First-principles data

According to DFT-PBEsol, a (100)-oriented surface of ordered PtGe₀.₅Si₀.₅ in Pmn2₁, #31 (7.3 Å slab) has a mean nearest-neighbour (NN) spacing of 2.408 Å, a film thickness measured between the outermost atomic centers of 5.811 Å and a shortest interatomic distance d_min of 2.346 Å.